DFT results

DFT (r2SCAN) predicts that interstitial C at the Σ3 (112)[1-10] symmetric tilt grain boundary in L12 Al3Sc (0.61 solute atoms per nm²) (remark: not checked against measurements) has an energy of segregation from the same kind of site in bulk Al₃Sc to the most stable site (negative if bound) of -0.79 eV.

ωB97M-V//ωB97X-D3(BJ) gives the gas-phase dissociative electron attachment e⁻ + Rh(hfac)(C2H4)2 → Rh(C2H4)2 + hfac⁻ (hfac: hexafluoroacetylacetonato) (remark: not checked against measurements) an E_th (thermochemical, 0 K) of 0.00 eV.

LAK ΔSCF on r2SCAN geometries predicts that an O atom (neighbours Zn at 1.98 Å (which has 4 O), Zn at 1.98 Å (4 O), In at 2.05 Å (4 O); 2.66 Å from the defect) at interstitial H (charge -1; as H on metal; nearest metals Ga at 1.6 Å, In at 2.3 Å, Zn at 2.7 Å, Ga at 3.0 Å and Ga at 3.0 Å) in InGaZnO₄ in a low-density amorphous state at 4.75 g/cm³ (remark: not checked against measurements; a learned potential made the glass; usually not the lowest form at this charge; includes a lasting rearrangement of the glass; without the cell's charged background, about 0.2 eV higher per unit of positive charge) has an O 1s core-level binding energy shift relative to the O average in the defect-free film of -0.90 eV.

r2SCAN on HSE06 geometries gives the vacancy–O complex (V_{C}–O_{C}) in 4H-carborundum (4H polytype, charge -1, spin 1/2, on the hexagonal site of C and the quasi-cubic site of C, about Cs symmetry, nucleus: Si with 3 C at 1.89 to 1.94 Å and 1 Si at 2.30 Å, 2.3 Å from the atom with the most spin) (remark: the isotropic part lacks core polarization) a ²⁹Si isotropic hf coupling (A_xx + A_yy + A_zz)/3 of 28.0 MHz and an anisotropic part b of the silicon-29 hyperfine interaction (where A∥ = a + 2b) of 1.99 MHz.